First-principles data

Task: estimate the r2SCAN result for hexagonal BaLa3Ru2 in No. 191.
Answer: volume 30 Å3/atom